DFT results

Formula; Case; Method; Remark; Ne Bader charge [e]; Δr_max of the host atoms [angstrom]; ΔE_strain of the amorphous host [eV]
densified form of amorphous SiO2; one Ne atom, at rest in the lowest-energy site of one cell, centered 2.63 Å from the nearest atom of the pristine glass, shortest contact Ne–O 2.71 Å; r2SCAN+rVV10; the glass is a bond-switching model; -0.03; 0.09; 0.01
a-Si:H with 10 at.% H (H12Si108 model); one Ne atom, at rest in the lowest-energy site of one cell, centered 2.9 Å from the nearest atom of the pristine glass, shortest contact Ne–Si 2.96 Å; r2SCAN+rVV10; a learned potential made the glass; -0.06; 0.09; 0.02